Q: What does HSE give for monoclinic HfO2, space group P21/c, with Sc on 6.25% and Nb on 6.25% of cation sites (cell and ions relaxed to zero stress, single Hf28Sc2Nb2O64 SQS cell)?
A: The mean static permittivity (at fixed strain) is 18.0, the lowest principal static permittivity (at fixed strain) is 14.8, the middle principal static permittivity (at fixed strain) is 18.6 and the highest principal static permittivity (at fixed strain) is 20.4.

Q: What does HISS give for a single vacancy (V_C) in diamond (C) (total magnetic moment 3 μB for q = -1 and 2 μB for q = -2) (remark: such values missed their lab check)?
A: The emission width at 0 K (electron capture at charge -1) is 0.21 eV and the emission width at 0 K (hole capture at charge -2) is 0.21 eV.

Q: What does ωB97M-V without VV10//ωB97X-D3(BJ) give for gaseous TiCl2(OEt) (name: dichloro(ethoxo)titanium) (remark: not checked against measurements)?
A: The mean static electronic polarizability is 14.0 Å³.

Q: What does B2GP-PLYP-D3(BJ)//ωB97X-D3(BJ) give for dissociative electron capture by gaseous CoH(CO)4 to give Co(CO)4⁻ and atomic hydrogen (remark: not checked against measurements; the double hybrid and the other functionals disagree)?
A: The thermochemical threshold energy at 0 K is -2.35 eV.

Q: What does LC-ωPBE-D3(BJ)/SMD//B3LYP-D4 give for the aqueous cleavage of the Si-Sb bond of SiH2(OH)-SbH2 (a cluster model of antimony-doped silicon) by OH⁻ (3 extra explicit H2O, [etchant] = 1 M, associative pathway) (remark: this method missed its lab check)?
A: The Gibbs energy of the reactant complex relative to the separated reactants (25 °C) is -8.3 kJ/mol, the Gibbs energy of the first transition state relative to the separated reactants (Si-O forms, 25 °C) is 45.8 kJ/mol, the Gibbs energy of the first intermediate relative to the separated reactants (adduct, 25 °C) is 7.1 kJ/mol, the Gibbs energy of the second intermediate relative to the separated reactants (with the bond broken and a new group on the center, 25 °C) is -40.0 kJ/mol, the Gibbs energy of the third transition state relative to the separated reactants (H transfer, 25 °C) is -10.1 kJ/mol and the Gibbs energy of the product complex relative to the separated reactants (25 °C) is -71.2 kJ/mol.

Task: estimate the HSE06 on r2SCAN geometries result for an O atom (bonded to 3 Zn; 3.92 Å from the defect) at interstitial H (charge -1; as a hydroxyl; nearest metals Zn at 2.3 Å, Zn at 2.4 Å, In at 2.5 Å, In at 2.7 Å and In at 3.3 Å) in amorphous In-Ga-Zn oxide (In:Ga:Zn = 2:1:2) (remark: such values missed their lab check; a learned potential made the glass; metals trap two of the electrons, and in HSE06 such forms are almost never as stable as charge +1; includes a lasting rearrangement of the glass).
Answer: quadrupole coupling C_Q of ¹⁷O 4.04 MHz

Task: estimate the rev-vdW-DF2 result for AlH(N(CH3)3) adsorbate on the Al-terminated (110) surface of Al3Ti.
Answer: shortest bond from adsorbate Al to surface Ti 2.59 Å, shortest bond from adsorbate Al to surface Al 2.62 Å, shortest bond from adsorbate H to surface Al 1.89 Å, Al-N bond length within the adsorbate 2.08 Å, C-N bond length within the adsorbate 1.49 Å and Al-H bond length within the adsorbate 1.74 Å

Task: estimate the HISS result for F on O's site in amorphous In-Zn oxide (In:Zn = 5:1) (at an O site originally bonded to Zn at 1.90 Å, In at 2.09 Å, In at 2.22 Å) (remark: a learned potential made the glass; not checked against measurements; one site in one model).
Answer: reaction energy of filling the O vacancy (negative if favourable) (from ½F2, charge 0 when empty and +1 when filled, Fermi level at the conduction band minimum) -6.86 eV and reaction energy of filling the O vacancy (negative if favourable) (from ½F2, charge +2 when empty and +1 when filled, Fermi level at the conduction band minimum) -4.07 eV

Task: estimate the rev-vdW-DF2 result for the reaction MoH2Cp2* → MoHCp2* + H* on Mo(110) precovered with 11.4 O per nm² (1.75 nm² cell) (remark: the layer has a lower arrangement that the search missed; the barrier may be far too high, as the path may not begin at the reactant's lowest pose; the layer rearranges into a higher form than its reference, and a lower one may exist; a lower path, on which other bonds change too, may exist).
Answer: Mo-H distance in the transition state (breaking bond) 2.49 Å, magnitude of the transition state's imaginary frequency (rigid slab) 400 cm-1, net Bader charge on the adsorbate in the transition state -0.46 e and zero-point correction to the forward barrier -0.06 eV

Task: estimate the r2SCAN+rVV10 result for the etch step (*Si)3SiF + H2O(g) → (*Si)3Si(OH) + HF(g) (H2O replacing F) on Si(111) surface with each topmost Si atom bonded to one F atom (supercell cross-section 1.15 nm²).
Answer: length of the new Si-O bond in the product 1.64 Å

Task: estimate the HSE06 on r2SCAN+rVV10 geometries result for Hf0.5Zr0.5O2 (Pca2₁) ((111) film, 0% biaxial strain, one Hf16Zr16O64 SQS, lowest-barrier unconstrained switching path found, 32 f.u.).
Answer: calculated band gap (at the transition state) 5.7 eV

Task: estimate the r2SCAN ΔSCF on r2SCAN+rVV10 geometries result for a surface O atom (bonded to O and Si; 0.7 Å below the adsorbate-free surface's top heavy atom; one of 2 alike) beside reacted F2 (split into 2 × F (on Si)) on dehydrated a-SiO2 surface carrying free OH groups (1.4 per nm²) alongside strained, exposed Si atoms (surface coverage 0.69 nm⁻²) (remark: its lab check passed, but had no case like this; one small patch, and a learned potential made the glass; the surface is metastable, as it has a lower form; other products may be lower; less sure, as electrons probably drifted into a level that the hole pulls down).
Answer: core-level O 1s binding energy (from the vacuum level of the adsorbate-free surface, calibrated to one measured line) 539.39 eV, core-level O 1s binding-energy shift (relative to the substrate's own line) 1.23 eV and final-state (screening) part of the O 1s shift (relative to the substrate's own line) -0.32 eV

Task: estimate the a collision-limit estimate on PBE0-D3(BJ) result for the gas-phase reaction LaCl3(SMe2) → LaCl3 + Me2S (remark: not checked against measurements).
Answer: log10 of an upper bound on the high-pressure rate constant in s⁻¹ (200 °C) 6.7, log10 of an upper bound on the high-pressure rate constant in s⁻¹ (300 °C) 8.7 and log10 of an upper bound on the high-pressure rate constant in s⁻¹ (400 °C) 10.1

Q: What does ωB97M-V//r2SCAN+rVV10 give for the reaction Hf(tfac)3* + Htfac(g) → Hf(tfac)4* + H* (on O) (tfac = trifluoroacetylacetonate) at a top Hf atom (originally bonded to 6 O) on clean (-111) facet of m-HfO2 (1.31 nm^2 surface supercell) (remark: not checked against measurements; a state may be metastable; crowded by its periodic images)?
A: The reaction energy of the ligand's uptake is -1.95 eV.

Task: estimate the r2SCAN+rVV10 result for Hf0.5Zr0.5O2:Gd (Pca2₁, 6.25% cation-site substitution, 1.56% of O sites vacant for charge balance) (coherent with the (001) plane of the polar phase at 0% biaxial strain, in its own most stable orientation, one SQS supercell (Hf15Zr15Gd2O63)) (remark: not checked against measurements).
Answer: shortest edge of the pseudocubic cell 5.058 Å, middle edge of the pseudocubic cell 5.095 Å and longest edge of the pseudocubic cell 5.269 Å

Q: What does PBEsol ΔSCF on r2SCAN+rVV10 geometries give for a C atom (bonded to 2 H, C and Zn; one of 2 alike) of intact adsorbed ZnEt2 on clean MgO(100) (surface coverage 0.71 nm⁻²) (remark: its lab check passed, but had no case like this)?
A: The core-level C 1s binding energy (from the vacuum level of the adsorbate-free surface, calibrated to one measured line) is 288.21 eV.

Q: What does r2SCAN ΔSCF give for an O atom (neighbours Ga at 1.78 Å (which has 3 O), Zn at 1.96 Å (4 O), Zn at 2.02 Å (4 O); 3.41 Å from the defect) at an O vacancy (charge +2; the missing O was bonded to 1 In, 1 Ga and 2 Zn; nearest metals Zn at 2.4 Å, In at 2.5 Å, Zn at 2.7 Å, Zn at 2.9 Å and Ga at 3.0 Å) in amorphous mixed oxide of indium, gallium and zinc in the atomic proportions 1:1:2 (remark: not checked against measurements; a learned potential made the glass; includes a lasting rearrangement of the glass; without the cell's charged background, about 0.2 eV higher per unit of positive charge)?
A: The core-level O 1s binding-energy shift (relative to its element's mean in the defect-free film) is 0.55 eV.

Task: estimate the transition-state theory on r2SCAN+rVV10 result for the reaction Hf(MeCp)2Me(OMe) → Hf(MeCp)2(OMe)* + Me* (Hf(MeCp)2Me(OMe) = methoxo(methyl)bis(methylcyclopentadienyl)hafnium) at a full inhibitor layer of pyridine (bound by pyridine → C5H4N* + ½ H2; 4.7 per nm²) on clean (110) facet of W (cell footprint 1.48 nm², gas pressure set to 10 Pa) (remark: not checked against measurements; from a constrained structure, not a true saddle; with estimated vibrations).
Answer: log10 of the prefactor of the reaction from the adsorbed state in s⁻¹ (250 °C) 9.7 and log10 of the rate constant of the reaction from the adsorbed state in s⁻¹ (250 °C) -34.7

Task: estimate the r2SCAN+rVV10 result for the etch step *Al + *OH + HBr(g) → *Al-Br + H2O(g) (HBr turning OH into H2O) on AlN(10-10) passivated with a single OH on every outermost Al and a single H on every outermost N (supercell cross-section 0.93 nm²) (remark: not checked against measurements; a barrierless path may exist; a higher saddle may lie on the way; the saddle covers only a later part of the step; the surface is metastable, as it has a lower form).
Answer: activation barrier (from the start of the path) 0.81 eV and transition-state energy (relative to the separated reactants) -0.09 eV

Q: What does r2SCAN-D4//ωB97X-D3(BJ) give for the gas-phase dissociative ionization e⁻ + ZnCl2(OMe2) → ZnCl2⁺ + Me2O + 2 e⁻ (remark: not checked against measurements)?
A: The thermochemical threshold energy at 0 K is 11.98 eV.

Q: What does HSE06 on r2SCAN geometries give for an O atom (bonded to 3 Ga; 2.68 Å from the defect) at an O vacancy holding two H (charge 0; as two H on metals; the missing O was bonded to 3 Ga; nearest metals Ga at 1.8 Å, Ga at 2.0 Å, Ga at 2.4 Å, Ga at 2.8 Å and Zn at 3.2 Å) in amorphous mixed oxide of indium, gallium and zinc in the atomic proportions 1:4:1 (remark: such values missed their lab check; a learned potential made the glass)?
A: The quadrupole coupling C_Q of ¹⁷O is 5.23 MHz.

Task: estimate the BEEF-vdW on rescaled rev-vdW-DF2 geometries result for a single Ru_Si defect 4.6 Å beneath the Si-terminated NiSi2(111) surface (ruthenium relaxes away from the ideal site) (remark: the same calculation in rev-vdW-DF2 missed its lab check on pure metals).
Answer: substitution energy (Ru taken from solid Ru, Si returned to solid Si) -0.04 eV

Task: estimate the r2SCAN+rVV10 with HSE06 band edges result for a P-on-Al substitution (P_Al) in AlSb (each chemical potential set to the energy per atom of the pure element) (remark: not checked against measurements).
Answer: formation energy with Fermi level in mid gap 2.22 eV and most stable charge with Fermi level in mid gap 0.00 e

Task: estimate the rev-vdW-DF2 result for a bilayer of α-In2Se3-type In2S3 (fourfold side up) on α-In2Se3-type In2S3 (fourfold side down) sliding from AbBcA BaCcB to AbBcA CbAaC stacking (stacking notation starts at the bottom, capitals mark anions) (remark: not checked against measurements; a layer's own planes slip at some shifts, so it may keep its form only by symmetry; sensitive to the choice of valence shells).
Answer: energy of a shear domain wall (Frenkel-Kontorova model) 0.754 eV/nm, energy of a tensile domain wall (Frenkel-Kontorova model) 1.331 eV/nm and width of a tensile domain wall (Frenkel-Kontorova model) 6.01 nm

Task: estimate the harmonic transition-state theory on RPBE//rev-vdW-DF2 result for SiCl3I* → SiCl3* + I* on the Si-terminated TaSi2(10-12) surface (remark: the reactant is unbound in this method, so this means little).
Answer: log10 of the forward rate constant in s⁻¹ (200 °C) 8.2, log10 of the forward rate constant in s⁻¹ (300 °C) 9.0 and log10 of the forward rate constant in s⁻¹ (400 °C) 9.6

Q: What does r²SCAN give for an O atom (bonded to 2 In and 2 Zn; 2.96 Å from the defect) at interstitial H (charge -1; as H on metal; nearest metals Zn at 1.7 Å, In at 1.8 Å, In at 3.1 Å, Zn at 3.1 Å and In at 3.3 Å) in amorphous In-Zn oxide (In:Zn = 1:1) (remark: not checked against measurements; a learned potential made the glass; usually not the lowest form at this charge; includes a lasting rearrangement of the glass; without the cell's charged background, about 0.2 eV higher per unit of positive charge; with the core hole its sign may differ)?
A: The initial-state O 1s binding-energy shift (relative to its element's mean in the defect-free film) is -0.23 eV and the initial-state O 1s binding-energy shift (relative to the same atom without the defect) is 0.06 eV.

Q: What does scalar-relativistic r2SCAN give for an isolated system of one neutral aluminum atom and one neutral tantalum atom (state: lowest found, energy reference: free atoms) (remark: not checked against measurements)?
A: The interaction energy (0.25 Å apart) is 8969.7 eV, the interaction energy (0.3 Å apart) is 5686.0 eV, the interaction energy (0.35 Å apart) is 3789.7 eV, the interaction energy (0.4 Å apart) is 2633.4 eV, the interaction energy (0.45 Å apart) is 1881.0 eV and the interaction energy (0.5 Å apart) is 1363.0 eV.

Q: What does r2SCAN + Kubo-Greenwood on PBEsol geometries give for randomly placed S atoms on N sites in HfN [Fm-3m] (12.0 per 100 lattice sites, or 24% of the N sites, atoms at rest, averaged over directions) (remark: not checked against measurements)?
A: The residual resistivity is 48.5 μΩ cm and the residual resistivity per defect concentration is 4.0 μΩ cm per % of sites.

Q: What does harmonic transition-state theory on RPBE//rev-vdW-DF2 give for CHNH* → CNH* + H* on the Mo/Si-terminated (110) surface of tetragonal MoSi2 (remark: a much lower path may exist)?
A: The log10 of the forward rate constant in s⁻¹ (200 °C) is 3.1, the log10 of the forward rate constant in s⁻¹ (300 °C) is 5.3, the log10 of the forward rate constant in s⁻¹ (400 °C) is 6.9 and the log10 of the backward rate constant in s⁻¹ (300 °C, per site at unit coverages) is 10.7.

Task: estimate the ωB97M-V//ωB97X-D3(BJ) result for the reaction of SiCl4 with HI to form SiCl3I and HCl in the gas phase.
Answer: reaction enthalpy at 298 K 22.0 kJ/mol, Gibbs energy of reaction at 100 °C and 1 bar 17.8 kJ/mol, Gibbs energy of reaction at 200 °C and 1 bar 16.9 kJ/mol, Gibbs energy of reaction at 300 °C and 1 bar 15.9 kJ/mol and Gibbs energy of reaction at 400 °C and 1 bar 15.0 kJ/mol

Task: estimate the HSE result for a Ca-on-Al substitution (Ca_Al) in Al7InN8 [Cm] (alloy with ordered site occupancy, 2a crystallographic site with 4 adjacent nitrogen atoms, 1.91 Å away on average).
Answer: distance from the Ca atom to its nearest neighbour, N (charge 0) 2.22 Å, displacement of the Ca atom from the lattice site (charge 0) 0.08 Å, distance from the Ca atom to its nearest neighbour, N (charge -1) 2.21 Å and displacement of the Ca atom from the lattice site (charge -1) 0.04 Å

Task: estimate the PBE0-D4//rev-vdW-DF2 result for solid Cu(C9H15N2)2 (C9H15N2 has SMILES CCN=C(C)C=C1CCC[N-]1) (molecular solid, space group: C2/c, formula units per primitive cell: 2) (remark: the same calculation in rev-vdW-DF2 missed its lab check on differences between like compounds).
Answer: static sublimation energy (no vibrations) 121.9 kJ/mol, sublimation enthalpy at 298 K 118.2 kJ/mol and D4 dispersion part of the static sublimation energy 135.1 kJ/mol